DFT results

r²SCAN+rVV10 gives the reaction AlCl3(g) → AlCl2* + Cl* (dissociative adsorption) at the two atoms of one dimer (bare Si and bare Si) on (001)-oriented Si with an otherwise Cl-saturated 2×1 surface reconstruction (simulation cell of area 2.36 nm²) a zero-point correction to the activation barrier (from the adsorbed state) of -0.01 eV, a zero-point correction to the transition-state energy (relative to the separated reactants) of 0.03 eV, a zero-point correction to the adsorption energy before reaction of 0.04 eV and a zero-point correction to the reaction energy (from the separated reactants to the product) of 0.04 eV.
r²SCAN+rVV10 predicts that the reaction O-H* + O-HfCl3* → (O)2HfCl2* + HCl (later ligand exchange; following O-H* + HfCl4 → O-HfCl3* + HCl; the grafted Hf is bonded to one O and one OH of the surface) on amorphous SiO2 with 4.1 OH groups per square nanometer (surface supercell of 1.45 nm²) (remark: one patch of a glass that a learned potential made) has a zero-point correction to the activation barrier of -0.13 eV and a zero-point correction to the reaction energy (to the separated products) of -0.17 eV.
r²SCAN+rVV10 predicts that the reaction Si-H* + SiH3(NiPr2) → Si-SiH3* + HNiPr2 (ligand exchange on a hydrogen-ended surface) on H/Si0.5Ge0.5(100)-(2×1) with 1 H on every dimer atom (surface supercell of 1.22 nm²) (remark: one random arrangement of the alloy) has a zero-point correction to the activation barrier (from the adsorbed state) of 0.11 eV, a zero-point correction to the transition-state energy (relative to the separated reactants) of 0.12 eV, a zero-point correction to the adsorption energy before reaction of 0.01 eV and a zero-point correction to the reaction energy (from the separated reactants to the separated products) of 0.07 eV.
r²SCAN+rVV10 gives the etch step (*Ge)2GeCl2 → the surface without it + GeCl2(g) (GeCl2 leaving; once the site has reacted with 1 HCl) on Ge(100)-(2×1) passivated with one Cl per dimer atom (two per dimer) (cell area 1.28 nm²) (remark: includes the strain of a crowded layer) a zero-point correction to the activation barrier of -0.06 eV and a zero-point correction to the reaction energy (to the separated products) of -0.07 eV.
r²SCAN+rVV10 predicts that the etch step CH3Cl(g) → CH3 (on 3 Cu) + Cl (on 3 Cu) (CH3Cl breaking its C-Cl bond) on pristine Cu(111) surface (cell area 0.88 nm²) has a zero-point correction to the activation barrier (from the adsorbed state) of -0.11 eV, a zero-point correction to the transition-state energy (relative to the separated reactants) of -0.08 eV, a zero-point correction to the adsorption energy before reaction of 0.02 eV and a zero-point correction to the reaction energy (from the separated reactants to the product) of -0.07 eV.
r²SCAN+rVV10 gives the etch step (*N)2(*NH)Si(OCH3) + HF(g) → (*N)2SiF(OCH3)···*NH2 (HF adding across the Si-N back bond (to *NH)) on β-Si3N4(0001) with 6.0 × 10¹⁴ NH2/cm² and 6.0 × 10¹⁴ NH/cm² (in-plane cell area of 1.50 nm²) a zero-point correction to the activation barrier (from the adsorbed state) of 0.05 eV, a zero-point correction to the transition-state energy (relative to the separated reactants) of 0.10 eV, a zero-point correction to the adsorption energy before reaction of 0.05 eV and a zero-point correction to the reaction energy (from the separated reactants to the product) of 0.14 eV.